| Compound | Space group | Case | Functional | Remark | Formation energy [eV atom⁻¹] |
|---|---|---|---|---|---|
| SrSnO₂ | No. 59 | - | MS0 | - | -2.10 |
| Sc₂CoSiGe | No. 12 | - | PBEsol | - | -0.91 |
| La₂MnAuN | No. 123 | - | r²SCAN+rVV10 | - | -0.93 |
| Co2Fe | I4/mcm | - | HSE06 | doubtful: it includes the strain energy of another functional's geometry | 0.24 |
| La5Ir2Zn5 | C2/m | - | PET-OMat-S (machine-learned potential) | - | -0.47 |
| ordered Sn₀.₅Si₀.₂₅Ge₀.₂₅ | No. 186 | - | LDA | doubtful: it includes the strain energy of another functional's geometry | 0.08 |
| Nb₃Se₂ | No. 139 | - | r²SCAN | doubtful: it includes the strain energy of another functional's geometry | -0.71 |
| YAlSi | No. 189 | - | rMS-RPBEl | doubtful: it includes the strain energy of another functional's geometry | -0.56 |
| Ca₄H₆BrCl | No. 12 | - | LDA | doubtful: it includes the strain energy of another functional's geometry | -1.19 |
| Sr₄Pd₈Bi₃Sb | No. 42 | - | r²SCAN+SOC | doubtful: it includes the strain energy of another functional's geometry | -0.67 |
| ordered Cu₂Zn₀.₅Cd₀.₅GeSSe₃ | No. 8 | - | MACE-MPA-0+D3(BJ) (machine-learned potential) | - | -0.36 |
| SrLaIr₂Ga₂ | No. 164 | - | r²SCAN+rVV10+SOC | doubtful: it includes the strain energy of another functional's geometry | -0.66 |
| Ba₂LiAg₃In₄ | No. 115 | - | r²SCAN | - | -0.36 |
| TeAsCl | No. 186 | ultrathin sheet, 1 ML | r²SCAN+rVV10 | doubtful: it includes the strain energy of another functional's geometry | -0.30 |
| WIr3 | Pmmn | - | OFR2 | doubtful: it includes the strain energy of another functional's geometry | -0.33 |
| ordered Ba₀.₅Sr₀.₂₅Ca₀.₂₅TiO₃ | No. 107 | - | r²SCAN | - | -3.45 |
| TaRh₂Al | No. 139 | - | HSE06 | doubtful: it includes the strain energy of another functional's geometry | -1.00 |
| YSc₅SiSe₃S₂ | No. 8 | - | PET-MAD-S 1.6 (machine-learned potential) | - | -1.83 |
| SrBiO3 | R3 | - | MACE-MPA-0+D3(BJ) (machine-learned potential) | - | -2.08 |
| HgGaSbTe | No. 160 | - | LDA | doubtful: it includes the strain energy of another functional's geometry | -0.10 |
| WTiSi₂C₄ | No. 156 | - | rev-vdW-DF2 | doubtful: it includes the strain energy of another functional's geometry | -0.01 |
| La12AsPS10 | C2/m | - | PBEsol | - | -2.14 |
| ordered In₀.₇₅Ga₀.₂₅Te₀.₂₅Se₀.₂₅S₀.₅ | No. 6 | - | PET-OMAD-S+D3(BJ) (machine-learned potential) | doubtful: it relaxed to a cell whose proportions differ from the given one's by over 8% | -0.46 |
| FeOsIn₆ | No. 31 | - | PET-OMat-S (machine-learned potential) | - | 0.03 |